HSE06 hybrid DFT gives a Si dangling bond (backed by two N and one O) with As in place of the Si near the interface of SiO2 on Si3N4 (distance from interface 2 into the amorphous Si3N4: 0.7 Å) (remark: one site in one model; this method missed its lab check) an E(0/-1) − EV, with EV of amorphous Si3N4 of 2.59 eV.